DFT results

rev-vdW-DF2//r2SCAN+rVV10 run on (2×1)-reconstructed Si(100) carrying one H on every dimer atom, etch step (*Si)SiF3 + F(g) → *Si• + SiF4(g) (F• breaking the last Si-Si back bond; once the site has reacted with 2 HF), surface unit cell of 1.18 nm² (remark: r2SCAN+rVV10 missed its lab check on barriers; its electronic state is in doubt; no saddle was found; semilocal DFT tends to lower or remove radicals' barriers) finished: overall barrier (largest rise from any state to a later one, desorption included) = 0.25 eV
r2SCAN+rVV10 run on α-cristobalite SiO2 cut along the (101) plane and hydroxylated to 4.9 Q³ Si–OH groups per nm², etch step (*O)3Si(OH) + H2O(g) + NH3(g) → (*O)2Si(OH)2 + *OH + NH3(g) (H2O breaking the Si-O back bond, with NH3 as the proton's relay), 1.63 nm² supercell (remark: this method missed its lab check on barriers; a better way to the gas may need less) finished: overall barrier (largest rise from any state to a later one, desorption included) = 1.47 eV